First-principles data

Compound & System & Method & Remark & Result \\
\hline
W(N(CH3)2) adsorbed on Si-terminated tetragonal WSi2(112) & - & r2SCAN+rVV10//rev-vdW-DF2 & the same calculation in rev-vdW-DF2 missed its lab check & reaction energy to form it from solid tungsten and gaseous CH$_{4}$, NH$_{3}$ and H$_{2}$ 1.55 eV \\
beta-Si$_{3}$N$_{4}$ & H$_{i}$-P$_{Si}$, charge -1, spin 1/2, about C1 symmetry, nucleus: Si with 4 N at 1.73 to 1.75 Å, 2.91 Å from the atom with the most spin & r2SCAN on HSE06 geometries & this charge is never the stable one; the isotropic part lacks core polarization & isotropic part of the ²⁹Si hyperfine tensor -30.5 MHz; ²⁹Si dipolar hyperfine coupling T (A∥ = a$_{iso}$ + 2T) -2.10 MHz \\
Cu(111) (clean surface) & reaction Ru(chd)(CO)3 → RuC8H7O2* + H* + CO* (in which further bonds part too; Ru(chd)(CO)3 = tricarbonyl(1,3-cyclohexadiene)ruthenium), 0.88 nm² slab cell, gas phase at 10 Pa & transition-state theory on rev-vdW-DF2//r2SCAN+rVV10 & this method missed its lab check on sticking probabilities; a lower, reacted state exists; other bonds change too; with estimated vibrations & log10 of the rate constant of the reverse reaction in s⁻¹ at 250 °C -0.1 \\
amorphous In-Ga-Zn-O (In:Ga:Zn = 2:3:1) & O atom (neighbours Ga at 1.84 Å (which has 4 O), Ga at 1.85 Å (4 O), In at 2.16 Å (4 O); 2.43 Å from the defect) at an O vacancy (charge +1; the missing O was bonded to 2 In and 1 Ga; nearest metals In at 2.3 Å, In at 2.4 Å, Ga at 2.9 Å, In at 3.0 Å and Zn at 3.4 Å) & HSE06 on r2SCAN geometries & not checked against measurements; a learned potential made the glass; it may ionize in a larger cell; this form is never the stable one in HSE06 & contact hyperfine parameter for O-17 -127 MHz; principal ¹⁷O hyperfine coupling constant of smallest magnitude -120 MHz; principal ¹⁷O hyperfine coupling constant of intermediate magnitude -120 MHz; ¹⁷O hyperfine coupling A$_{zz}$ (largest-magnitude principal value) -142 MHz \\
bare Ru(0001) & RuO4 adsorbed on a full inhibitor layer of trimethylamine (bound by NMe3 → C3H8N* + ½ H2; 3.2 per nm²), 1.57 nm² cell & transition-state theory on optB88-vdW//r2SCAN+rVV10 & not checked against measurements; with estimated vibrations & k$_{B}$ T² d ln k$_{des}$/dT for molecular desorption at 250 °C 3.88 eV; log10[k$_{des}$,mol (s⁻¹)] at 150 °C -28.6; log10[k$_{des}$,mol (s⁻¹)] at 250 °C -19.7; log10[k$_{des}$,mol (s⁻¹)] at 350 °C -13.7 \\
the gas-phase dissociative electron attachment e⁻ + SiCl4(NHMe2) → SiCl3(NHMe2)⁻ (as loosely held pieces) + Cl & - & PBE0-D3(BJ)//ωB97X-D3(BJ) & not checked against measurements & thermochemical threshold E$_{th}$(0 K) 1.55 eV \\
amorphous In-Ga-Zn-O (In:Ga:Zn = 1:3:6) & Zn atom (bonded to 4 O; 3.70 Å from the defect) at an O vacancy holding two H (charge +2; as one H on metal and a hydroxyl; the missing O was bonded to 1 Ga and 3 Zn; nearest metals Ga at 1.7 Å, Zn at 2.0 Å, Zn at 2.1 Å, Zn at 2.4 Å and Ga at 3.3 Å) & LAK on r2SCAN geometries & such values missed their lab check; a learned potential made the glass; includes a lasting rearrangement of the glass & electric quadrupole interaction constant C_Q(⁶⁷Zn) -18.6 MHz \\
Rh_5/NH-TiN(111) (full NH layer on the next N sites) & - & r2SCAN+rVV10 & an idealized termination; this method missed its lab check; reactions weren't searched for, so a lower one may exist & energy of the surface-bond-breaking configuration relative to the lowest-energy intact configuration -1.33 eV \\
hydroxylated monoclinic HfO2(-111), with 2.3 terminal OH and 2.3 bridging OH per nm² & surface O atom (bonded to H and 2 Hf; 0.3 Å below the adsorbate-free surface's top heavy atom) beside the adsorbed product of the step O-H* + RuCp2 → O-Ru(C5H5)* + CpH, coverage 0.76 per nm² & PBEsol ΔSCF on r2SCAN+rVV10 geometries & its lab check passed, but had no case like this; the product may have lower forms & E$_{B}$(O 1s) (adsorbate-free surface E$_{vac}$ = 0, calibrated to one experimental line) 536.35 eV; binding energy offset of the oxygen 1s photoemission peak from the substrate's own peak 1.00 eV \\
amorphous In-Ga-Zn oxide (In:Ga:Zn = 5:1:3) & Zn atom (bonded to 4 O; 2.71 Å from the defect) at an O vacancy holding two H (charge +2; as one H on metal and a hydroxyl; the missing O was bonded to 3 In and 1 Zn; nearest metals In at 2.1 Å, In at 2.1 Å, In at 2.6 Å, Zn at 2.7 Å and In at 3.6 Å) & r2SCAN meta-GGA & such values missed their lab check; a learned potential made the glass; includes a lasting rearrangement of the glass & electric quadrupole interaction constant C_Q(⁶⁷Zn) -23.9 MHz; η$_{Q}$ 0.84 \\
the gas-phase dissociation SnH2(OH2)⁺ (in loosely held pieces) → SnH2 + H2O⁺ & - & ωB97M-V//ωB97X-D3(BJ) & not checked against measurements & energy of dissociation at 0 K 5.86 eV \\
hydroxylated β-Ga$_{2}$O$_{3}$(010) slab with initial terminal and bridging OH densities of 5.8 and 5.8 nm⁻², respectively, and Br in place of 8.7 OH per nm² & removal of one surface atom as GaBr3(g), 1.37 nm^2 surface supercell & r2SCAN+rVV10 & not checked against measurements; a rebuilt layer, which a real surface needn't reach; an upper bound & lowest-energy removal cost among the sites examined, any ligands taken off the surface 1.15 eV \\